* Si5As3H [P21/m]: r2SCAN+rVV10 formation enthalpy -0.02 eV per atom
* SrCdTl [Pnma]: r2SCAN formation enthalpy -0.44 eV per atom
* Cr7WO12 [R-3]: r2SCAN+U formation enthalpy -2.27 eV per atom
* ReO2 [Fm-3m], no spin: PBE formation enthalpy -0.94 eV per atom [lab value: ReO2 (phase not stated): formation enthalpy = -423 kJ/mol (298 K)]